DFT results

When Sc2SbS in Pmmn is calculated with optB88-vdW, the formation energy from the elements is -1.50 eV/atom.